formula; space group; method; remark; mixing enthalpy with respect to Fd-3m Mg2NF and Fd-3m Mg2NH [meV atom⁻¹]
F1 H1 Mg4 N2; Imma; optB88-vdW; doubtful: it includes the strain energy of another functional's geometry; 3.743
F1 H3 Mg8 N4; R-3m; r2SCAN; doubtful: the cell and its end members may not have kept one structure; 3.083